| formula | case | method | remark | energy of co-adsorption of both molecules prior to reaction (exothermic negative) [eV] | net energy change from isolated reactants to isolated products [eV] | reaction energy before product desorption (relative to isolated reactants) [eV] | ΔE for desorbing both volatile reaction products [eV] |
|---|---|---|---|---|---|---|---|
| (101) α-cristobalite SiO2 bearing 4.9 CH3 groups bonded to Si per nm² | etch step (*O)3Si(CH3) + HF(g) + HF(g) → (*O)3SiF + CH4(g) + HF(g) (HF replacing CH3, with a second HF as the proton's relay), 1.63 nm² slab model | RPBE//r2SCAN+rVV10 | not checked against measurements | -0.41 | -1.65 | -1.71 | 0.07 |